Calculated properties

With DFT-PBEsol, we obtain for interstitial O at the asymmetric 52.2° grain boundary (3 -4 0)/(2 -11 10) (Σ75) in bcc Mo (site ranked 27 of 142 from the most stable by a learned potential, 0.67 solute atoms per nm²) (remark: not checked against measurements; the solute changed the boundary's structure) a segregation energy E_seg, referenced to the lowest-energy site in bulk Mo (negative means segregation is favorable) of -2.52 eV.